Compound & Symmetry & Case & Functional & Remark & Result \\
\hline
ZrC (zirconium carbide) & Fm-3m & yttrium atom occupying a zirconium lattice site (Y$_{Zr}$) & r2SCAN & not checked against measurements & heat of solution of yttrium (references: bulk Y and bulk Zr) 1.81 eV \\
RhSi (rhodium silicide) & Pnma & tungsten atom occupying a silicon lattice site (W$_{Si}$), chemical potentials bounded by the elemental phases or spontaneous vacancy formation, competing compounds not considered & PBEsol on r2SCAN geometries & not checked against measurements & dissolution energy of W from bulk W (Rh-rich) 2.10 eV; dissolution energy of W from bulk W (Si-rich) 3.87 eV \\
MoSi2 & I4/mmm & Be on Mo's site & optB86b-vdW on r2SCAN geometries & not checked against measurements; may not be converged with the cell's size & heat of solution of beryllium (references: bulk Be and bulk Mo) 3.79 eV \\
ZrN (zirconium nitride) & Fm-3m & V_N–S complex, S coordination: 6 Zr, incl. E$_f$(V_N) vs. elemental N, S source: H$_2$S, H$_2$ released & PBEsol on rescaled r2SCAN geometries & not checked against measurements & E$_{sol}$ (no ZPE) 2.76 eV; impurity solution energy after r2SCAN zero-point correction 2.70 eV \\
Nb$_4$N$_3$ & I4/mmm & oxygen interstitial defect (O$_{i}$), energetically most favorable site, gaseous O$_2$ as the O reservoir & PBEsol on rescaled r2SCAN geometries & not checked against measurements; the lowest interstitial has a host atom off its site, which may take a high barrier to reach; in the undisturbed crystal it would dissolve less, bind to vacancies more strongly and perhaps move faster & E$_{sol}$ (no ZPE) -2.67 eV; impurity solution energy after r2SCAN zero-point correction -2.65 eV \\
Ni2Al3 & P-3m1 & interstitial I, most stable site, I taken from HI with release of H2 & RPBE on rescaled r2SCAN geometries & not checked against measurements; the lowest interstitial has a host atom off its site, which may take a high barrier to reach; in the undisturbed crystal it would dissolve less, bind to vacancies much more strongly and perhaps move faster & E$_{sol}$ (no ZPE) 4.42 eV; impurity solution energy after r2SCAN zero-point correction 4.43 eV \\
added Ru atom in a-Sc$_2$O$_3$ & - & q = +1 e, Fermi level in mid-gap, arithmetic mean over the global-minimum sites of the cells & r2SCAN+rVV10 on r2SCAN geometries & not checked against measurements; a learned potential made the glass & E$_{sol}$ (ref. bulk Ru) 2.60 eV; solution energy (atomic Ru reference) -4.07 eV \\
TiB$_2$ (titanium diboride) & P6/mmm & V_Ti–C complex, C in 3-fold B coordination, displaced host B, vacancy-formation cost included, C sourced from CH$_4$ → H$_2$ release, removed Ti to elemental Ti & PBEsol on rescaled r2SCAN geometries & not checked against measurements & E$_{sol}$ (no ZPE) 8.99 eV; impurity solution energy after r2SCAN zero-point correction 8.45 eV \\
added Zr atom in a-HfO$_2$ & - & q = +4 e, Fermi level in mid-gap, arithmetic mean over the global-minimum sites of the cells & r2SCAN+rVV10 on r2SCAN geometries & not checked against measurements; a learned potential made the glass & E$_{sol}$ (ref. bulk Zr) -4.16 eV; solution energy (atomic Zr reference) -10.11 eV \\
HfC (hafnium carbide) & Fm-3m & boron interstitial defect (B$_{i}$), ground-state configuration, B adjacent to 3 C and 1 Hf, for B$_2$H$_6$ reacting to give dissolved B and free H$_2$ & PBEsol on rescaled r2SCAN geometries & not checked against measurements & E$_{sol}$ (no ZPE) 2.82 eV; impurity solution energy after r2SCAN zero-point correction 2.51 eV \\
Ni$_2$Si (dinickel silicide) & Pnma & scandium atom occupying a nickel lattice site (Sc$_{Ni}$), lowest-energy inequivalent site & RPBE on r2SCAN geometries & not checked against measurements & heat of solution of scandium (references: bulk Sc and bulk Ni) 0.37 eV \\
Pd$_2$Si (palladium silicide) & P-62m & chromium atom occupying a silicon lattice site (Cr$_{Si}$), most stable of the symmetry-inequivalent sites, chemical-potential limits from the pure elements or the onset of spontaneous vacancies, other compounds neglected & optB86b-vdW on r2SCAN geometries & not checked against measurements & dissolution energy of Cr from bulk Cr (Pd-rich) 0.51 eV; dissolution energy of Cr from bulk Cr (Si-rich) 2.54 eV \\
borosilicate glass with four B for every 15 Si, containing one interstitial Ca atom & - & q = 0, average of the lowest-energy sites of the cells & r2SCAN & not checked against measurements; the glass is a bond-switching model & E$_{sol}$ (ref. bulk Ca) -0.88 eV; solution energy (atomic Ca reference) -2.98 eV \\
Ti$_3$SiC$_2$ (titanium silicon carbide) & P6$_3$/mmc & osmium atom occupying a silicon lattice site (Os$_{Si}$) & r2SCAN & not checked against measurements & heat of solution of osmium (references: bulk Os and bulk Si) 1.03 eV \\
AuAl$_2$ (purple plague) & Fm-3m & V_Al–S complex, S coordinated by 4 Au and 6 Al, vacancy formation energy included, S referenced to S$_2$ gas and removed Al to elemental Al & r2SCAN+rVV10 on rescaled r2SCAN geometries & not checked against measurements & E$_{sol}$ (no ZPE) 0.84 eV; impurity solution energy after r2SCAN zero-point correction 0.85 eV \\
MoP (molybdenum phosphide) & P-6m2 & gold atom occupying a molybdenum lattice site (Au$_{Mo}$), chemical potentials bounded by the elemental phases or spontaneous vacancy formation, competing compounds not considered & optB86b-vdW on r2SCAN geometries & not checked against measurements & dissolution energy of Au from bulk Au (Mo-rich) 3.51 eV; dissolution energy of Au from bulk Au (P-rich) 2.14 eV \\
Mo2N & I41/amd & Ge on N's site & PBEsol on r2SCAN geometries & not checked against measurements; the host's order may not be its lowest; the perfect host can distort, which makes this less sure & E$_{sol}$(Ge) vs. bulk Ge and N$_2$ 4.92 eV \\
HfB$_2$ (hafnium diboride) & P6/mmm & V_Hf–H complex, Hf vacancy creation plus H insertion beside 1 B, chemical potentials set by H$_2$ gas and pure hafnium & PBEsol on rescaled r2SCAN geometries & not checked against measurements & E$_{sol}$ (no ZPE) 5.31 eV; impurity solution energy after r2SCAN zero-point correction 5.41 eV \\
an extra Co atom in amorphous Zr2Al2O7 & - & charge +3, Fermi level at mid-gap, mean over cells' lowest sites & DD-PBE0 on r2SCAN geometries & not checked against measurements; a learned potential made the glass & solution energy (atomic Co reference) -2.27 eV \\
an extra Zr atom in amorphous Ni50Zr50 & - & relaxed from the largest voids, mean over sites & RPBE on r2SCAN geometries & not checked against measurements; a learned potential made the glass & E$_{sol}$ (ref. bulk Zr) 0.33 eV; saddle-point solution energy of the lowest-barrier hop vs. bulk Zr 1.42 eV \\
amorphous Hf2Si2O5N2 & - & one Ar atom, at one cell's lowest site, centred 2.4 Å from the nearest atom of the undisturbed glass, closest contact Ar to O 2.75 Å & PBE0-D3(BJ) on r2SCAN+rVV10 geometries & not checked against measurements; a learned potential made the glass; the energy may include a settling of the glass & solution energy (relative to the free gas, negative if bound) 0.39 eV \\
Mo$_3$Al & Pm-3n & manganese atom occupying a molybdenum lattice site (Mn$_{Mo}$), chemical potentials bounded by the elemental phases or spontaneous vacancy formation, competing compounds not considered & r2SCAN & not checked against measurements & dissolution energy of Mn from bulk Mn (Mo-rich) 0.69 eV; dissolution energy of Mn from bulk Mn (Al-rich) 0.35 eV \\
TiAlN$_2$ & I4$_1$/amd & niobium atom occupying a titanium lattice site (Nb$_{Ti}$), ordered alloy & RPBE on r2SCAN geometries & not checked against measurements & heat of solution of niobium (references: bulk Nb and bulk Ti) 1.53 eV \\
CoSi$_2$ (cobalt disilicide) & Fm-3m & oxygen interstitial defect (O$_{i}$), lowest-energy site, O referenced to H$_2$O with H$_2$ as by-product & RPBE on rescaled r2SCAN geometries & not checked against measurements & E$_{sol}$ (no ZPE) 1.79 eV; impurity solution energy after r2SCAN zero-point correction 1.57 eV \\